GaSi₂ (space group #166) by r2SCAN => formation energy 0.04 eV per atom
BIr₃Sb (space group #2) by r2SCAN+rVV10 => formation energy -0.14 eV per atom